| Crystal | Symmetry | Theory | Remark | Enthalpy of mixing ΔH_mix from the Pm-3m end members CsPbBr3 and CsPbI3 [meV/atom] |
|---|---|---|---|---|
| Cs2Pb2I5Br | I4/mmm, No. 139 | PET-OMAD-S+D3(BJ) (machine-learned potential) | doubtful: the cell and its end members may not have kept one structure | 1.180 |